Computed values

compound, symmetry, system, method, remark, result
Mg2CdZnS4 (magnesium cadmium zinc sulfide), "I-42m, No. 121", -, "the study of doping limits (r2SCAN, against HSE06's band edges)", -, n-type doping limit (E_CBM − EF) -0.16 eV; p-type pinning energy relative to the VBM 0.27 eV
Ga2GeO5, "P-1, No. 2", (010) slab, band alignment in G0W0 (on r2SCAN's bands), about 0.6 eV less on a face of like energy, G0W0 electron affinity of the most stable surface 4.20 eV